{"formula": "yttrium tin telluride (Y₃SnTe₂)", "sg": "C2/c", "case": "neutral Te vacancy defect (VTe), Te-rich", "xc": "r2SCAN+rVV10", "E_f [eV]": 4.36}